DFT results

* tetragonal MnCoPt3Ni3 (P-4m2): DFT (PBE) lattice constant a 3.736 Å, lattice constant c 7.548 Å, density 13.79 g/cm³, mean distance to the nearest neighbour 2.592 Å
* rhombohedral ordered HgS0.2Te0.8 (R3m): DFT (PBE) volume 34.8 Å³/atom
* Sc2In3Al3N8 (Cmm2): SCAN (remark: doubtful: it includes the strain energy of another functional's geometry) formation energy -1.02 eV/atom
* hexagonal ordered Ta0.25Nb0.75N (P-6m2): r2SCAN meta-GGA density of states within about 0.2 eV of the Fermi level 0.176 states/eV per atom
* wurtzite SiGe (P63mc), +2% uniaxial strain along [1-100], other dimensions held: Tersoff (force field) lowest optical phonon at the zone centre (negative if imaginary) 123.6 cm⁻¹
* trigonal ordered Cd0.25Mg0.75O (P3m1): PET-OMat-S (machine-learned potential) elastic constant C44 38.95 GPa, Poisson's ratio (Hill average) 0.333, longitudinal speed of sound in a polycrystal 6.396 km/s, transverse speed of sound in a polycrystal 3.204 km/s, elastic Debye temperature 450.8 K
* tetragonal ordered Nb0.5Ta0.5B (P4/mmm): DFT-LDA (remark: doubtful: it includes the strain energy of another functional's geometry) formation energy -0.63 eV/atom
* hexagonal HfMoN2 (P-6m2), -0.8% uniaxial strain along [1-100]: DFT (PBEsol) mean transverse strain 0.319 %
* Mg3SSeTe (Imm2): MACE-MPA-0 (machine-learned potential) shear modulus (Hill average) 17.21 GPa, Young's modulus (Hill average) 45.97 GPa, Poisson's ratio (Hill average) 0.336, longitudinal speed of sound in a polycrystal 4.757 km/s, transverse speed of sound in a polycrystal 2.366 km/s, elastic Debye temperature 260.2 K
* tetragonal AlAsO4 (I-4), +0.8% biaxial strain in the (001) plane: DFT (PBE) (remark: doubtful) hole mass (harmonic mean over directions) 6.345 m_e
* Bi2Se3, freestanding sheet, +1.6% biaxial strain in its plane: DFT (PBEsol) ionization energy 5.68 eV
* trigonal SiC2 (P-3m1): DFT (PBEsol) volume 9.1 Å³/atom